Crystal & Symmetry & System & Theory & Remark & Result \\
\hline
orthorhombic antimony selenide & - & interstitial Mo atom & HSE & a lower state may be missing; less sure for a partly filled d or f shell; a charge may not be stable; this method missed its lab check & ε(+3/+5) − E$_{v}$ 0.21 eV; E$_{c}$ − ε(+3/+5) 1.23 eV; ε(−3/−2) − E$_{v}$ 1.27 eV; E$_{c}$ − ε(−3/−2) 0.17 eV; ε(−4/−3) − E$_{v}$ 1.30 eV; E$_{c}$ − ε(−4/−3) 0.15 eV \\
C_N(inner) in freestanding 1L MoSi$_{2}$N$_{4}$ & - & - & dielectric-dependent range-separated hybrid r2SCAN & a shallow level, mostly set by the cell's size; depends on the cell's size; such values missed their lab check & ε(−1/0) − E$_{v}$ 0.81 eV; E$_{c}$ − ε(−1/0) 2.04 eV; (0/-1) charge transition level relative to the vacuum level -5.22 eV \\
monoclinic HfO2 & P21/c & Ti on Hf's site next to interstitial N, net spin 0 μB at charge -1 and 1 μB at charge -2, in a metastable form at charge -2 & r²SCAN & one charge is never the lowest (negative U); this method missed its lab check & ε(−2/−1) − E$_{v}$ 3.70 eV; E$_{c}$ − ε(−2/−1) 0.89 eV \\
HZO (HfZrO$_{4}$) & Cmmm & interstitial Au atom & DD-RSH-CAM & a lower state may be missing; spin-orbit coupling matters here, and is left out; the carriers may be the host's own; less sure for a partly filled d or f shell; a charge may not be stable; this method missed its lab check & ε(+3/+4) − E$_{v}$ 1.32 eV; E$_{c}$ − ε(+3/+4) 5.20 eV \\
4H-silicon carbide & - & C–F complex (C$_{\mathrm{Si}}$–F$_{\mathrm{C}}$), hk pair with h on the Si sublattice and k on the C sublattice, net magnetic moment 1 μB when the charge is +2 and 0 μB when it is +1 & HISS & may be a broken-symmetry spin state; this method missed its lab check & ε(+1/+2) − E$_{v}$ 2.16 eV; E$_{c}$ − ε(+1/+2) 1.52 eV \\
wurtzite beryllium oxide & P6$_{3}$mc & Nb substituting for Be & HSE & less sure for a partly filled d or f shell; a charge may not be stable; the host's gap may be too narrow & ε(−2/−1) − E$_{v}$ 8.38 eV; E$_{c}$ − ε(−2/−1) 1.18 eV; ε(−3/−2) − E$_{v}$ 8.43 eV; E$_{c}$ − ε(−3/−2) 1.14 eV \\
cubic yttrium oxide & - & Zn substituting for Y, 6-coordinate Y site, mean Y–O bond length 2.28 Å, spin-only moments 0 μB (charge -1) and 1 μB (charge -2) & HSE & it has rearranged away from the named sites; one charge is never the lowest (negative U); the host itself traps this carrier about as well & ε(−2/−1) − E$_{v}$ 5.54 eV; E$_{c}$ − ε(−2/−1) 0.12 eV \\
monoclinic zirconia & P2$_{1}$/c & F–Ti complex (F$_{\mathrm{O}}$–Ti$_{\mathrm{Zr}}$), most stable configuration of each charge state & DD-r2SCAN & not checked against measurements & ε(0/+1) − E$_{v}$ 3.72 eV; pressure derivative of the (+1/0) level position above the valence-band maximum 17 meV/GPa; pressure coefficient of the energy separation from the (+1/0) level up to the CBM -16 meV/GPa \\
silicon carbodiimide nitride (Si$_{2}$CN$_{4}$) & Aea2 & Ir substituting for C & HSE & spin-orbit coupling matters here, and is left out; less sure for a partly filled d or f shell; the host's gap may be too narrow & ε(0/+1) − E$_{v}$ 1.85 eV; E$_{c}$ − ε(0/+1) 3.93 eV; ε(−1/0) − E$_{v}$ 2.36 eV; E$_{c}$ − ε(−1/0) 3.42 eV; ε(−2/−1) − E$_{v}$ 4.16 eV; E$_{c}$ − ε(−2/−1) 1.63 eV \\
bixbyite In2O3 & Ia-3 & vacancy of In next to a vacancy of O, on the In site with 6 O neighbours at a mean 2.19 Å, net spin 1 μB at charge 0 and 0 μB at charge -1 & DD-r2SCAN & one charge is never the lowest (negative U) & ε(−1/0) − E$_{v}$ 1.99 eV; E$_{c}$ − ε(−1/0) 1.53 eV \\
diamond cubic silicon & Fd$\bar{3}$m & Ge–N complex (Ge$_{\mathrm{Si}}$–N$_{\mathrm{i}}$), μ$_{tot}$(q = 0) = 1 μB, μ$_{tot}$(q = -1) = 0 μB, q = 0 in a metastable atomic configuration & r²SCAN & this method missed its lab check & ε(−1/0) − E$_{v}$ 0.14 eV; E$_{c}$ − ε(−1/0) 0.63 eV \\
wurtzite aluminum nitride & P6$_{3}$mc & B–Y complex (B$_{\mathrm{Al}}$–Y$_{\mathrm{Al}}$), most stable configuration of each charge state & r²SCAN & not checked against measurements & ε(−1/0) − E$_{v}$ 4.84 eV; pressure derivative of the (0/-1) level position above the valence-band maximum 18 meV/GPa; pressure coefficient of the energy separation from the (0/-1) level up to the CBM 24 meV/GPa \\
Cr on the Mo sublattice in 2D Janus MoSSe (2H, free-standing monolayer) & - & - & r2SCAN+rVV10 & such values missed their lab check & ε(0/+1) − E$_{v}$ -0.24 eV; E$_{c}$ − ε(0/+1) 1.91 eV; (+1/0) charge transition level relative to the vacuum level -6.12 eV; ε(−1/0) − E$_{v}$ 1.53 eV; E$_{c}$ − ε(−1/0) 0.14 eV; (0/-1) charge transition level relative to the vacuum level -4.35 eV \\
rutile titanium dioxide & P4$_{2}$/mnm & Re substituting for Ti, total magnetic moment 0 μB for q = +3 and 1 μB for q = +2 & HISS & depends on the cell's size; this method missed its lab check & ε(+2/+3) − E$_{v}$ 2.08 eV; E$_{c}$ − ε(+2/+3) 2.07 eV \\
rhombohedral lanthanum aluminate & R$\bar{3}$c & Rh substituting for La & HSE & less sure for a partly filled d or f shell; r2SCAN misplaces the host's 4f levels; the host's gap may be too narrow & ε(0/+2) − E$_{v}$ 0.79 eV; E$_{c}$ − ε(0/+2) 4.69 eV; ε(−1/0) − E$_{v}$ 2.57 eV; E$_{c}$ − ε(−1/0) 2.91 eV; ε(−2/−1) − E$_{v}$ 3.24 eV; E$_{c}$ − ε(−2/−1) 2.23 eV \\
cuprite (cuprous oxide) & - & interstitial H atom, μ$_{tot}$(q = 0) = 1 μB, μ$_{tot}$(q = -1) = 0 μB, q = -1 in a metastable atomic configuration & r²SCAN & one charge would lose its carrier to a band; this method missed its lab check & ε(−1/0) − E$_{v}$ 1.01 eV; E$_{c}$ − ε(−1/0) -0.22 eV \\
an extra Ni atom in amorphous In2O3 & - & mean over cells' lowest sites & r2SCAN+rVV10 on r2SCAN geometries & not checked against measurements; a learned potential made the glass; charge or spin leaves the guest in some cells; an electronic state is unsure & ε(+2/+3) − E$_{v}$ 0.66 eV \\
Ge$_{4}$Se$_{3}$S & P$\bar{1}$ & interstitial P atom, alloy with an ordered atomic arrangement & DD-RSH-CAM & a lower state may be missing; may be too deep; a charge may not be stable; this method missed its lab check & ε(+1/+3) − E$_{v}$ 0.17 eV; E$_{c}$ − ε(+1/+3) 1.24 eV; ε(−1/0) − E$_{v}$ 0.21 eV; E$_{c}$ − ε(−1/0) 1.20 eV \\
B-niobium pentoxide & C2/c & vanadium substituting for Nb & HSE & less sure for a partly filled d or f shell; the carriers may be the host's own; a charge may not be stable; the host's gap is unsure; this method missed its lab check & ε(0/+2) − E$_{v}$ 1.21 eV; E$_{c}$ − ε(0/+2) 2.87 eV \\
wurtzite gallium nitride & - & Ca–Si complex (Ca$_{\mathrm{Ga}}$–Si$_{\mathrm{Ga}}$), most stable configuration of each charge state & HSE & not checked against measurements & ε(0/+1) − E$_{v}$ 0.22 eV; pressure derivative of the (+1/0) level position above the valence-band maximum -4 meV/GPa; pressure coefficient of the energy separation from the (+1/0) level up to the CBM 42 meV/GPa \\
zinc-blende gallium arsenide & - & Si–vacancy complex (Si$_{\mathrm{As}}$–V$_{\mathrm{As}}$), most stable configuration of each charge state & r²SCAN & the pair may not be bound & ε(−2/0) − E$_{v}$ 0.81 eV; pressure derivative of the (0/-2) level position above the valence-band maximum -52 meV/GPa; pressure coefficient of the energy separation from the (0/-2) level up to the CBM 162 meV/GPa \\
rock-salt PbSe & Fm-3m & Al on Pb's site & HSE06 + a hydrogenic model with r2SCAN's band mass & spin-orbit coupling matters here, and is left out; this method missed its lab check & ε(0/+1) − E$_{v}$ 0.72 eV; E$_{c}$ − ε(0/+1) 0.00 eV \\
Bi$_{3}$SbTe$_{6}$ & R$\bar{3}$m & Ge substituting for Te, ordered alloy, Wyckoff position 6c coordinated by 3 Bi atoms at 3.07 Å on average & HSE & a charge may not be stable; spin-orbit coupling matters here, and is left out; this method missed its lab check & ε(−2/+4) − E$_{v}$ 0.22 eV; E$_{c}$ − ε(−2/+4) 0.50 eV \\
hexagonal lanthanum oxide & P$\bar{3}$m1 & C substituting for O, μ$_{tot}$(q = +1) = 1 μB, μ$_{tot}$(q = 0) = 2 μB, q = +1 in a metastable atomic configuration & DD-r2SCAN & one charge is never the lowest (negative U); a lower electronic state was found & ε(0/+1) − E$_{v}$ 2.30 eV; E$_{c}$ − ε(0/+1) 3.73 eV \\